Simulation summary

formula & space group & system & method & remark & result \\
\hline
CaIr2Zn4 & I4/mmm & - & PBEsol & without LO-TO splitting & highest zone-center phonon frequency 272 cm-1 \\
Rb2KAs & Cmcm & - & SG4 & - & volume 40.2 Å³/atom \\
ScAg$_3$Zn$_2$ & P6$_3$/mmc, no. 194 & - & PBEsol & - & volume 16.8 Å³/atom \\
Sr$_5$Ge$_2$Sb & Fmmm, no. 69 & neutral strontium vacancy (VSr) (9-fold site), vs. pure elements, 32 atoms/cell & HSE06 & doubtful: it includes the strain energy of another functional's geometry & formation energy 1.64 eV \\
PdPt$_3$Au$_2$Zn$_2$ & I4mm, no. 107 & - & PBEsol & - & computed band gap 0.00 eV \\
Mg$_2$Eu & - & slab cut parallel to the (10$\bar{1}$0) plane, slab thickness of about 11 Å & HSE06 & - & computed band gap 0.00 eV \\
Na5MoNO4 & Cmcm & Ge substituting for N, 1 in 4 & HSE06 & - & net spin moment of the cell 1 μB; largest spin moment on one atom 0.272 μB \\
YIrGe & Pnma, no. 62 & (110) facet, 7.2-Å-thick slab & r²SCAN & - & mean distance to the nearest neighbour 2.566 Å; distance between the film's outermost nuclei 6.485 Å; shortest distance between two atoms 2.343 Å \\